Relaxed structures from a DFT study of these cases:
- a Si vacancy with added 2 H near the interface of HfO2/SiO2 on Si(001)
- a Si vacancy near the interface of HfO2/SiO2 on Si(001)

They can include metastable forms and reference structures, such as a clean host or a free molecule. Learned potentials proposed many of the starting structures, and made any amorphous part.

A periodic cell (H6Hf33O130Si121, charge -2), relaxed in r2SCAN:
290
Lattice="10.8885 0 0 0 10.8885 0 1.0762 -0.3654 37.9438" pbc="T T T"
O 2.857 2.727 0.089
O 8.324 8.108 0.15
Si 9.466 9.267 0.25
Si 4.036 3.851 0.271
Si 1.599 1.732 0.404
Si 2.01 7.047 0.367
Si 4.108 9.382 0.405
Si 7.207 6.973 0.485
Si 7.519 1.799 0.555
Si 9.187 3.576 0.587
Si 0.247 8.146 1.527
Si 2.832 0.049 1.597
Si 5.679 2.777 1.625
Si 8.489 0.018 1.698
Si 3.035 5.459 1.704
Si 5.639 8.194 1.731
Si 0.109 2.764 1.838
Si 8.315 5.384 1.778
Si 4.283 1.378 2.953
Si 9.794 6.79 2.986
Si 1.536 9.527 2.986
Si 7.042 9.57 3.036
Si 6.934 4.092 3.133
Si 1.571 4.154 3.061
Si 4.351 6.796 3.117
Si 9.793 1.289 3.178
Si 5.637 0.029 4.37
Si 2.944 2.734 4.36
Si 8.351 2.699 4.42
Si 0.222 5.486 4.432
Si 2.92 8.183 4.375
Si 8.412 8.164 4.359
Si 5.656 5.455 4.517
Si 0.266 10.834 4.482
Si 4.29 9.544 5.746
Si 1.62 1.373 5.771
Si 6.988 1.362 5.778
Si 4.26 4.077 5.795
Si 9.729 4.088 5.758
Si 1.575 6.843 5.78
Si 7.06 6.83 5.785
Si 9.74 9.499 5.791
Si 8.37 -0.005 7.118
Si 0.22 2.727 7.105
Si 5.644 2.726 7.141
Si 2.918 5.468 7.135
Si 5.663 8.184 7.11
Si 2.96 0.02 7.152
Si 8.392 5.445 7.154
Si 0.21 8.158 7.164
Si 4.32 1.369 8.526
Si 9.734 1.373 8.47
Si 1.569 4.091 8.478
Si 7.008 4.083 8.5
Si 4.318 6.803 8.485
Si 9.747 6.8 8.537
Si 1.578 9.53 8.501
Si 7.018 9.534 8.49
Si 11.066 -0.013 9.839
Si 2.995 2.814 9.839
Si 5.745 0.051 9.871
Si 8.321 2.665 9.853
Si 5.611 5.401 9.87
Si 11.108 5.429 9.878
Si 2.965 8.174 9.852
Si 8.361 8.175 9.877
Si 1.599 1.388 11.07
Si 9.682 4.059 11.175
Si 1.59 6.817 11.221
Si 6.977 6.793 11.207
Si 4.385 9.539 11.177
Si 6.881 1.506 11.313
Si 4.447 3.961 11.312
Si 9.675 9.564 11.28
Si 2.986 0.06 12.406
Si 11.075 2.65 12.43
Si 3.029 5.449 12.504
Si 8.248 0.047 12.637
Si 8.374 5.475 12.561
Si 5.683 8.168 12.629
Si 11.097 8.184 12.58
H 5.356 1.869 13.414
H 6.266 3.326 13.42
Si 1.579 4.041 13.672
Si 1.675 9.591 13.751
Si 9.77 1.317 13.907
Si 9.749 6.807 13.95
Si 4.242 6.856 14.006
Si 4.234 1.157 14.066
Si 7.005 9.509 14.132
Si 7.158 4.244 14.159
Si 2.617 2.508 15.069
Si 11.017 5.185 15.068
Si 0.551 0.184 15.153
Si 8.832 2.993 15.231
Si 3.254 8.672 15.219
Si 5.878 5.835 15.34
Si 5.066 10.251 15.326
Si 8.248 7.895 15.453
O 1.511 1.427 15.627
O 9.993 4.056 15.756
O 7 6.916 15.844
H 0.923 5.84 16.136
O 3.04 3.347 16.409
O 8.261 2.195 16.555
O 11.212 10.246 16.57
O 5.113 5.452 16.742
O 2.452 8.572 16.698
H 5.342 10.616 16.749
O 8.938 8.14 16.951
Si 1.289 9.35 17.531
O 6.497 3.573 17.879
Si 7.881 2.742 18.019
Si 2.601 3.393 17.956
O 10.044 5.941 17.987
O 1.084 3.996 18.123
Si 5.323 4.662 18.115
Si 9.788 7.532 18.19
O 11.217 8.282 18.286
O 2.694 1.909 18.575
O 9.226 3.507 18.558
O 3.845 4.208 18.644
Si 10.512 4.528 18.647
O 2.002 10.258 18.681
O 7.446 1.54 18.992
O 5.952 5.573 19.307
Si 2.088 0.757 19.509
O 8.989 7.739 19.63
O 0.582 1.269 19.882
O 6.673 10.085 19.978
O 10.726 4.799 20.226
Si 7.542 0.558 20.25
O 9.138 0.261 20.425
Si 6.38 5.187 20.816
O 2.941 0.59 20.873
Si 10.401 1.037 21.04
O 7.823 4.536 21.108
Si 9.19 7.991 21.219
Hf 5.997 8.804 21.294
O 5.279 4.154 21.448
O 6.37 6.66 21.522
O 10.356 8.956 21.593
O 7.099 1.209 21.654
O 3.25 5.76 21.672
Hf 9.721 4.474 21.817
O 10.041 2.424 21.884
O 4.144 8.235 21.88
O 7.848 8.57 22.049
O 9.32 6.587 22.088
O 1.546 7.701 22.149
O 2.839 3.15 22.171
Si 3.883 4.366 22.198
O 11.043 0.285 22.33
Si 3.01 7.191 22.369
O 5.412 10.266 22.567
Hf 3.148 1.041 22.787
O 11.284 4.817 23.149
Hf 0.689 9.241 23.119
Hf 7.574 6.638 23.33
O 2.581 9.961 23.279
Hf 6.59 0.847 23.533
O 4.918 1.96 23.561
O 1.581 1.817 23.735
O 6.458 5.011 23.825
Hf 10.43 1.546 23.944
O 3.837 4.595 23.859
O 8.409 1.996 24.002
O 8.85 4.875 23.957
O 3.339 7.21 24.044
O 5.873 7.617 24.046
Hf 4.434 9.202 24.12
Hf 1.838 3.827 24.176
Hf 10.421 6.042 24.727
O 11.454 7.838 24.656
O 10.628 10.61 24.729
O 8.72 7.465 24.784
O 6.207 10.148 24.895
O 3.71 0.343 25.043
Hf 7.492 3.611 25.008
Hf 5.032 5.932 24.987
O 10.988 3.076 25.256
O 6.575 1.68 25.539
O 1.369 5.489 25.464
Hf 4.522 2.208 25.685
O 2.697 3.024 25.912
O 5.578 4.023 25.945
Hf 2.145 7.326 26.009
O 3.707 8.774 26.026
O 6.689 6.285 26.322
O 3.748 6.032 26.509
O 8.588 9.786 26.52
O 9.785 6.008 26.604
Hf 6.783 -0.232 26.757
Hf 8.286 7.606 26.777
Hf 10.507 10.427 26.782
O 1.446 0.783 26.85
O 7.989 3.769 26.901
O 1.269 9.129 26.863
Hf 3.02 10.486 26.89
O 9.917 1.461 27.033
Hf 0.929 2.721 27.153
O 4.701 0.908 27.342
O 6.501 8.812 27.557
Hf 6.499 4.927 27.886
O 9.963 7.962 28.012
O 1.932 6.913 28.068
O 7.263 1.144 28.19
O 10.379 3.924 28.197
O 2.222 3.807 28.321
Hf 8.865 2.505 28.368
O 4.881 3.714 28.484
Hf 3.375 5.479 28.494
O 8.015 6.182 28.544
Hf 9.947 5.866 28.737
O 5.215 6.409 28.844
O 2.758 9.73 28.862
O 10.609 10.345 28.87
Hf 0.825 8.523 28.969
Hf 5.582 1.896 29.176
O 0.914 1.878 29.345
O 7.286 3.481 29.393
Hf 5.758 8.34 29.38
O 5.401 10.495 29.646
O 3.715 1.517 29.878
O 11.055 6.947 30.105
Hf 2.347 2.982 30.193
O 9.268 1.892 30.265
O 2.888 5.129 30.379
O 7.371 8.21 30.365
Hf 3.597 10.374 30.509
Hf 10.888 0.5 30.576
O 9.526 4.672 30.733
O 4.395 8.484 30.883
O 0.907 9.37 30.88
O 5.838 2.513 31.223
Hf 7.913 3.252 31.383
O 1.935 0.864 31.593
O 1.043 3.692 31.648
Si 7.7 8.41 31.933
Si 10.563 4.508 31.951
O 3.492 3.388 32.06
O 7.061 4.939 32.062
Hf 11.154 7.875 32.133
O 2.382 7.218 32.249
O 9.161 7.849 32.192
O 9.868 0.103 32.267
O 7.452 9.959 32.301
Si 4.822 2.604 32.501
Hf 2.5 5.19 32.456
O 7.792 1.712 32.61
O 11.224 5.819 32.612
O 3.196 9.842 32.689
O 6.491 7.598 32.752
Si 8.395 0.255 32.913
O 4.249 1.118 32.86
O 4.715 5.951 32.933
Si 2.734 0.481 32.982
Hf 4.043 7.958 32.951
O 9.745 3.598 33.054
Si 6.365 5.943 33.086
O 5.433 3.315 33.833
O 11.18 8.729 33.918
O 1.911 0.781 34.3
O 2.432 5.207 34.413
O 8.248 0.072 34.532
O 7.176 5.837 34.495
Si 9.969 3.442 34.72
O 3.401 7.624 34.803
O 11.497 2.885 35.044
O 8.77 2.515 35.234
O 9.244 7.47 35.217
O 3.474 2.542 35.296
O 9.626 4.919 35.264
Si 1.944 1.957 35.434
Si 5.101 2.8 35.368
Si 2.43 6.459 35.438
Si 10.739 8.145 35.353
O 6.185 1.568 35.504
Si 8.473 6.065 35.468
Si 7.799 1.244 35.555
O 11.807 6.981 35.701
O 5.431 3.811 36.598
O 10.801 9.226 36.587
O 1.856 1.266 36.89
O 2.856 5.893 36.895
O 8.157 0.781 37.044
O 7.853 5.998 36.962
H 5.831 9.585 37.132
H 10.748 3.625 37.196
O 4.107 7.878 37.855

A periodic cell (H6Hf33O130Si121, charge -2), relaxed in r2SCAN:
290
Lattice="10.8885 0 0 0 10.8885 0 1.0762 -0.3654 37.9438" pbc="T T T"
O 2.853 2.739 0.089
O 8.321 8.116 0.147
Si 4.032 3.862 0.275
Si 9.463 9.275 0.253
Si 1.598 1.741 0.411
Si 2.007 7.057 0.372
Si 4.106 9.39 0.409
Si 7.205 6.98 0.488
Si 7.513 1.805 0.562
Si 9.184 3.583 0.594
Si 0.244 8.157 1.533
Si 2.833 0.059 1.604
Si 5.674 2.79 1.631
Si 8.485 0.025 1.705
Si 3.03 5.47 1.712
Si 5.637 8.202 1.736
Si 0.109 2.775 1.843
Si 8.314 5.394 1.784
Si 4.279 1.391 2.966
Si 9.79 6.802 2.993
Si 1.535 9.539 2.992
Si 7.038 9.579 3.044
Si 6.926 4.108 3.139
Si 1.565 4.166 3.071
Si 4.347 6.809 3.124
Si 9.789 1.301 3.185
Si 5.635 0.04 4.38
Si 2.94 2.749 4.374
Si 8.348 2.714 4.428
Si 0.218 5.501 4.442
Si 2.917 8.199 4.386
Si 8.409 8.173 4.368
Si 0.264 -0.042 4.489
Si 5.649 5.465 4.526
Si 1.615 1.385 5.783
Si 6.99 1.372 5.786
Si 4.257 4.089 5.811
Si 9.723 4.101 5.767
Si 7.059 6.836 5.794
Si 1.577 6.853 5.791
Si 9.745 9.505 5.795
Si 4.288 9.562 5.76
Si 8.377 0.003 7.12
Si 0.222 2.75 7.112
Si 5.656 8.187 7.117
Si 2.958 0.039 7.168
Si 5.647 2.736 7.15
Si 2.915 5.481 7.152
Si 8.386 5.457 7.171
Si 0.212 8.168 7.175
Si 4.307 1.407 8.545
Si 9.754 1.374 8.469
Si 1.562 4.11 8.498
Si 6.989 4.102 8.521
Si 4.318 6.812 8.507
Si 9.746 6.813 8.55
Si 1.58 9.541 8.512
Si 7.036 9.522 8.479
Si 5.704 -0.002 9.826
Si 8.383 2.719 9.83
Si 11.086 0.003 9.857
Si 3.003 2.869 9.874
Si 5.597 5.413 9.911
Si 11.104 5.452 9.9
Si 2.957 8.184 9.87
Si 8.364 8.176 9.898
Si 1.617 1.417 11.082
Si 7.09 1.296 11.195
Si 9.684 4.097 11.219
Si 1.581 6.841 11.249
Si 6.992 6.787 11.231
Si 4.379 9.536 11.204
Si 9.71 9.553 11.284
Si 4.424 4.012 11.391
H 6.193 2.222 11.919
Si 3.04 0.126 12.421
Si 11.078 2.662 12.442
Si 3.002 5.496 12.543
Si 8.304 5.426 12.629
Si 5.684 8.16 12.641
Si 11.114 8.205 12.613
Si 8.333 -0.015 12.714
H 5.418 2.166 13.715
Si 1.559 4.061 13.699
Si 1.704 9.646 13.749
Si 9.762 1.381 13.95
Si 9.726 6.814 13.931
Si 6.94 4.047 13.959
Si 4.268 6.854 14.047
Si 4.279 1.246 14.08
Si 6.992 9.491 14.158
Si 2.607 2.519 15.084
Si 10.969 5.2 15.072
Si 0.548 0.219 15.157
Si 8.706 3.103 15.169
Si 3.274 8.7 15.214
Si 5.95 5.729 15.28
Si 5.069 10.303 15.327
Si 8.236 7.864 15.455
O 1.503 1.45 15.67
O 9.924 4.093 15.754
O 7.013 6.859 15.838
H 0.881 5.851 16.14
O 3.04 3.366 16.419
O 8.153 2.291 16.508
O 11.197 10.247 16.557
O 5.185 5.34 16.699
O 2.456 8.589 16.689
H 5.367 10.644 16.752
O 8.918 8.141 16.96
Si 1.281 9.357 17.51
Si 7.867 2.731 18.015
Si 2.589 3.422 17.955
O 10.026 5.949 18.007
O 6.449 3.509 18.083
O 1.065 4.002 18.115
Si 5.313 4.657 18.126
Si 9.782 7.542 18.186
O 11.212 8.291 18.28
O 2.689 1.943 18.596
O 9.213 3.499 18.559
Si 10.492 4.524 18.631
O 3.813 4.261 18.652
O 1.992 10.275 18.66
O 7.549 1.446 18.933
O 5.922 5.624 19.299
Si 2.069 0.77 19.485
O 8.997 7.757 19.643
O 11.445 1.266 19.865
O 6.678 10.068 19.983
Si 7.551 0.542 20.241
O 10.718 4.785 20.219
O 9.13 0.226 20.517
Si 6.369 5.195 20.791
O 2.916 0.59 20.859
Si 10.409 1.03 21.049
O 7.814 4.551 21.101
Si 9.188 7.993 21.229
Hf 5.997 8.786 21.282
O 5.273 4.157 21.433
O 6.358 6.655 21.53
O 7.055 1.234 21.615
O 10.339 8.963 21.64
O 3.241 5.764 21.67
Hf 9.713 4.471 21.799
O 10.046 2.418 21.895
O 4.146 8.237 21.909
O 9.322 6.584 22.095
O 7.837 8.559 22.058
O 2.828 3.155 22.161
Si 3.877 4.367 22.182
O 1.544 7.707 22.157
O 11.099 0.298 22.329
Si 3.006 7.19 22.376
O 5.415 10.26 22.559
Hf 3.123 1.041 22.756
O 11.278 4.817 23.147
Hf 0.695 9.247 23.131
Hf 7.569 6.624 23.323
O 2.594 9.964 23.289
Hf 6.573 0.855 23.497
O 4.887 1.947 23.555
O 1.593 1.827 23.75
O 3.836 4.592 23.847
O 6.456 4.997 23.828
Hf 10.435 1.554 23.938
O 8.405 1.985 23.993
O 8.847 4.869 23.963
O 3.334 7.202 24.052
O 5.872 7.604 24.059
Hf 4.445 9.193 24.111
Hf 1.837 3.838 24.169
Hf 10.418 6.043 24.719
O 11.454 7.841 24.666
O 10.628 10.617 24.726
O 8.714 7.457 24.783
O 6.216 10.153 24.878
Hf 7.497 3.606 25.008
Hf 5.029 5.92 24.986
O 3.714 0.338 25.066
O 10.987 3.075 25.257
O 6.568 1.678 25.522
O 1.366 5.489 25.463
Hf 4.525 2.2 25.689
O 2.706 3.024 25.904
O 5.579 4.012 25.946
Hf 2.149 7.324 26.006
O 3.709 8.775 26.023
O 6.688 6.28 26.329
O 3.747 6.024 26.509
O 8.598 9.778 26.514
O 9.781 6.005 26.601
Hf 6.811 -0.23 26.735
O 1.451 0.782 26.85
Hf 8.289 7.593 26.772
Hf 10.517 10.428 26.78
O 7.988 3.763 26.904
O 1.276 9.129 26.866
Hf 3.022 10.481 26.896
O 9.919 1.458 27.035
Hf 0.934 2.721 27.149
O 4.689 0.915 27.348
O 6.486 8.834 27.55
Hf 6.501 4.922 27.889
O 9.966 7.955 28.012
O 1.938 6.913 28.068
O 7.258 1.145 28.178
O 10.382 3.922 28.195
O 2.226 3.805 28.318
Hf 8.869 2.503 28.371
O 4.889 3.702 28.481
Hf 3.376 5.479 28.495
O 8.017 6.177 28.546
Hf 9.949 5.863 28.739
O 5.216 6.41 28.844
O 2.767 9.728 28.867
O 10.612 10.342 28.867
Hf 0.826 8.52 28.971
Hf 5.585 1.89 29.19
O 0.915 1.876 29.345
O 7.29 3.475 29.398
Hf 5.754 8.347 29.378
O 5.402 10.506 29.66
O 3.714 1.519 29.885
O 11.06 6.943 30.104
Hf 2.346 2.982 30.195
O 9.27 1.887 30.265
O 2.889 5.125 30.379
O 7.369 8.217 30.358
Hf 3.597 10.378 30.519
Hf 10.89 0.497 30.578
O 9.529 4.671 30.731
O 4.398 8.488 30.884
O 0.908 9.368 30.88
O 5.839 2.511 31.228
Hf 7.917 3.252 31.388
O 1.933 0.862 31.596
O 1.043 3.692 31.65
Si 7.701 8.409 31.927
Si 10.565 4.509 31.953
O 3.492 3.388 32.062
O 7.061 4.937 32.062
Hf 11.156 7.875 32.137
O 2.385 7.218 32.248
O 9.162 7.846 32.181
O 9.87 0.101 32.268
O 7.455 9.957 32.303
Si 4.821 2.604 32.506
Hf 2.502 5.19 32.461
O 7.795 1.709 32.609
O 11.226 5.82 32.613
O 6.493 7.596 32.745
O 3.193 9.842 32.692
Si 8.397 0.253 32.916
O 4.247 1.116 32.861
O 4.716 5.951 32.934
Si 2.731 0.48 32.987
Hf 4.044 7.958 32.954
O 9.743 3.6 33.053
Si 6.366 5.943 33.087
O 5.432 3.316 33.836
O 11.176 8.732 33.917
O 1.908 0.783 34.304
O 2.432 5.212 34.415
O 8.247 0.075 34.535
O 7.176 5.84 34.495
Si 9.967 3.445 34.722
O 3.402 7.627 34.802
O 11.495 2.887 35.043
O 8.765 2.519 35.23
O 9.242 7.473 35.214
O 3.472 2.544 35.295
O 9.626 4.923 35.262
Si 1.942 1.961 35.438
Si 5.1 2.803 35.373
Si 2.43 6.464 35.443
Si 10.737 8.15 35.356
O 6.183 1.57 35.506
Si 8.472 6.069 35.471
Si 7.797 1.248 35.558
O 11.805 6.986 35.698
O 5.429 3.817 36.599
O 10.799 9.232 36.587
O 1.854 1.272 36.894
O 2.855 5.902 36.899
O 8.158 0.789 37.047
O 7.852 6.003 36.963
H 5.829 9.591 37.135
H 10.732 3.624 37.196
O 4.103 7.888 37.857

A periodic cell (H6Hf33O130Si121, charge -2), relaxed in r2SCAN:
290
Lattice="10.8885 0 0 0 10.8885 0 1.0762 -0.3654 37.9438" pbc="T T T"
O 2.863 2.732 0.09
O 8.331 8.11 0.147
Si 4.044 3.854 0.274
Si 9.473 9.268 0.253
Si 1.607 1.735 0.41
Si 2.017 7.051 0.371
Si 4.114 9.386 0.408
Si 7.214 6.975 0.487
Si 7.526 1.797 0.56
Si 9.194 3.579 0.591
Si 0.254 8.149 1.532
Si 2.84 0.052 1.603
Si 5.685 2.775 1.63
Si 8.498 0.019 1.706
Si 3.043 5.463 1.709
Si 5.647 8.199 1.734
Si 0.117 2.768 1.843
Si 8.321 5.387 1.783
Si 4.288 1.381 2.963
Si 9.797 6.797 2.991
Si 1.541 9.533 2.991
Si 7.048 9.574 3.045
Si 6.935 4.096 3.139
Si 1.576 4.16 3.066
Si 4.358 6.803 3.121
Si 9.8 1.295 3.187
Si 5.646 0.036 4.381
Si 2.949 2.741 4.369
Si 8.356 2.705 4.429
Si 0.227 5.494 4.436
Si 2.926 8.192 4.379
Si 8.419 8.168 4.37
Si 5.661 5.46 4.521
Si 0.273 10.84 4.492
Si 1.63 1.378 5.783
Si 6.997 1.367 5.791
Si 4.264 4.086 5.803
Si 9.736 4.094 5.763
Si 7.069 6.827 5.793
Si 1.579 6.854 5.782
Si 4.297 9.549 5.755
Si 9.746 9.507 5.801
Si 8.379 -0.001 7.133
Si 0.215 2.725 7.109
Si 5.648 2.737 7.148
Si 2.92 5.481 7.138
Si 5.68 8.196 7.114
Si 2.973 0.027 7.166
Si 8.4 5.447 7.168
Si 0.217 8.166 7.172
Si 4.347 1.37 8.542
Si 9.732 1.385 8.491
Si 1.541 4.122 8.47
Si 7.022 4.072 8.517
Si 4.31 6.836 8.482
Si 9.749 6.814 8.547
Si 1.582 9.542 8.511
Si 7.023 9.543 8.505
Si 2.935 2.789 9.795
Si 5.668 5.478 9.842
Si 11.069 -0.008 9.852
Si 5.784 0.072 9.899
Si 8.321 2.658 9.893
Si 11.093 5.444 9.899
Si 2.971 8.203 9.871
Si 8.374 8.189 9.893
Si 1.588 1.393 11.097
Si 9.663 4.083 11.2
Si 4.225 4.2 11.175
Si 7.014 6.809 11.248
Si 1.565 6.86 11.226
Si 4.404 9.566 11.187
Si 9.692 9.569 11.301
Si 6.914 1.498 11.384
H 5.045 3.319 12.037
Si 3.038 0.116 12.42
Si 11.056 2.662 12.441
Si 8.313 5.418 12.63
Si 2.946 5.552 12.599
Si 5.69 8.186 12.639
Si 11.105 8.212 12.61
Si 8.286 0.038 12.66
H 5.389 2.164 13.675
Si 1.546 4.043 13.706
Si 1.706 9.638 13.75
Si 9.752 1.357 13.943
Si 9.729 6.812 13.931
Si 6.966 4.025 13.963
Si 4.272 1.238 14.08
Si 4.298 6.869 14.054
Si 7.017 9.513 14.147
Si 2.603 2.507 15.094
Si 10.967 5.198 15.079
Si 0.542 0.21 15.155
Si 8.725 3.083 15.172
Si 3.282 8.707 15.217
Si 5.97 5.715 15.281
Si 5.085 10.305 15.318
Si 8.241 7.872 15.451
O 1.491 1.446 15.674
O 9.931 4.086 15.761
O 7.019 6.862 15.832
H 0.888 5.846 16.142
O 3.037 3.364 16.42
O 8.167 2.28 16.513
O 11.198 10.238 16.556
O 5.194 5.337 16.697
O 2.466 8.592 16.691
H 5.37 10.659 16.742
O 8.923 8.14 16.958
Si 1.285 9.354 17.511
Si 7.875 2.726 18.017
Si 2.593 3.42 17.959
O 10.027 5.945 18.006
O 6.458 3.506 18.076
O 1.071 4.003 18.12
Si 5.321 4.653 18.124
Si 9.786 7.539 18.185
O 11.22 8.283 18.277
O 2.694 1.94 18.597
O 9.221 3.494 18.563
O 3.821 4.257 18.65
Si 10.496 4.523 18.635
O 1.993 10.273 18.661
O 7.551 1.445 18.937
O 5.931 5.618 19.299
Si 2.074 0.767 19.487
O 9.003 7.755 19.643
O 11.45 1.264 19.868
O 6.683 10.064 19.984
Si 7.556 0.537 20.243
O 10.722 4.786 20.222
O 9.137 0.222 20.514
Si 6.375 5.192 20.791
O 2.922 0.585 20.86
Si 10.413 1.026 21.05
O 7.819 4.546 21.102
Si 9.194 7.99 21.229
Hf 6.002 8.783 21.284
O 5.278 4.154 21.433
O 6.365 6.652 21.53
O 7.063 1.227 21.618
O 10.346 8.958 21.638
O 3.246 5.76 21.67
Hf 9.718 4.467 21.802
O 10.051 2.414 21.896
O 4.151 8.232 21.908
O 9.326 6.581 22.094
O 7.843 8.556 22.059
O 2.834 3.15 22.161
Si 3.883 4.363 22.182
O 1.549 7.702 22.157
O 11.101 0.293 22.331
Si 3.011 7.185 22.376
O 5.418 10.257 22.56
Hf 3.131 1.036 22.759
O 11.284 4.813 23.148
Hf 0.7 9.242 23.132
Hf 7.575 6.621 23.324
O 2.598 9.96 23.289
Hf 6.58 0.85 23.501
O 4.895 1.944 23.556
O 1.598 1.822 23.749
O 3.842 4.589 23.848
O 6.462 4.994 23.828
Hf 10.441 1.55 23.94
O 8.412 1.982 23.994
O 8.853 4.865 23.962
O 3.34 7.198 24.052
O 5.877 7.601 24.058
Hf 4.449 9.19 24.113
Hf 1.843 3.833 24.169
Hf 10.424 6.039 24.72
O 11.459 7.836 24.667
O 10.634 10.612 24.727
O 8.721 7.453 24.783
O 6.223 10.148 24.879
Hf 7.503 3.602 25.008
Hf 5.035 5.916 24.986
O 3.72 0.334 25.065
O 10.994 3.072 25.258
O 6.575 1.673 25.524
O 1.372 5.484 25.463
Hf 4.531 2.196 25.69
O 2.712 3.02 25.905
O 5.585 4.008 25.946
Hf 2.155 7.319 26.008
O 3.715 8.77 26.024
O 6.695 6.275 26.328
O 3.754 6.019 26.51
O 8.604 9.774 26.515
O 9.788 6.001 26.602
Hf 6.816 -0.235 26.736
O 1.457 0.777 26.85
Hf 8.295 7.59 26.773
Hf 10.523 10.423 26.781
O 7.994 3.758 26.903
O 1.282 9.125 26.866
Hf 3.028 10.476 26.896
O 9.925 1.453 27.035
Hf 0.94 2.717 27.15
O 4.696 0.91 27.348
O 6.494 8.827 27.55
Hf 6.507 4.918 27.889
O 9.973 7.951 28.012
O 1.944 6.909 28.069
O 7.265 1.14 28.179
O 10.388 3.917 28.195
O 2.233 3.8 28.319
Hf 8.875 2.498 28.371
O 4.895 3.698 28.481
Hf 3.383 5.475 28.495
O 8.024 6.173 28.546
Hf 9.956 5.859 28.739
O 5.223 6.405 28.844
O 2.773 9.723 28.867
O 10.618 10.338 28.868
Hf 0.833 8.515 28.971
Hf 5.592 1.885 29.189
O 0.922 1.872 29.344
O 7.297 3.471 29.397
Hf 5.762 8.342 29.378
O 5.41 10.5 29.658
O 3.722 1.513 29.885
O 11.066 6.939 30.104
Hf 2.354 2.977 30.195
O 9.277 1.882 30.265
O 2.897 5.12 30.38
O 7.377 8.211 30.358
Hf 3.605 10.372 30.518
Hf 10.897 0.493 30.578
O 9.536 4.666 30.731
O 4.406 8.482 30.884
O 0.915 9.363 30.88
O 5.846 2.505 31.228
Hf 7.924 3.247 31.388
O 1.94 0.857 31.596
O 1.051 3.687 31.65
Si 7.709 8.404 31.927
Si 10.572 4.503 31.953
O 3.5 3.382 32.062
O 7.068 4.932 32.062
Hf 11.164 7.87 32.137
O 2.392 7.213 32.248
O 9.17 7.841 32.182
O 9.877 0.096 32.268
O 7.462 9.952 32.301
Si 4.829 2.598 32.505
Hf 2.51 5.184 32.46
O 7.802 1.705 32.61
O 11.233 5.815 32.613
O 6.501 7.591 32.745
O 3.2 9.836 32.691
Si 8.405 0.248 32.915
O 4.255 1.11 32.86
O 4.723 5.946 32.934
Si 2.739 0.475 32.987
Hf 4.051 7.953 32.953
O 9.751 3.594 33.054
Si 6.374 5.938 33.087
O 5.441 3.309 33.836
O 11.184 8.726 33.917
O 1.917 0.777 34.304
O 2.441 5.205 34.415
O 8.255 0.068 34.534
O 7.184 5.835 34.495
Si 9.976 3.44 34.722
O 3.409 7.621 34.802
O 11.504 2.883 35.043
O 8.775 2.512 35.231
O 9.251 7.467 35.214
O 3.481 2.538 35.295
O 9.633 4.917 35.263
Si 1.952 1.956 35.438
Si 5.109 2.796 35.372
Si 2.438 6.458 35.442
Si 10.745 8.144 35.356
O 6.193 1.564 35.506
Si 8.48 6.063 35.471
Si 7.807 1.24 35.558
O 11.814 6.979 35.697
O 5.439 3.81 36.599
O 10.809 9.226 36.587
O 1.863 1.268 36.894
O 2.864 5.895 36.898
O 8.169 0.78 37.046
O 7.86 5.998 36.962
H 5.835 9.589 37.134
H 10.749 3.622 37.195
O 4.114 7.882 37.855
